ωB97M-V/SMD//B3LYP-D4 predicts that the sixth transition state in the aqueous cleavage of the Si-N bond of Si(NH2)2(OH)-NHSiH3 (a cluster model of silicon nitride) by OH⁻ (4 further explicit waters, etchant at 1 mol/L, associative path; at this point: Si-N breaks) has a Si-N Wiberg bond order (bond to the leaving group) of 0.23, an intrinsic atomic orbital charge on the central Si of 1.73 e and an intrinsic atomic orbital charge on the leaving N of -0.96 e.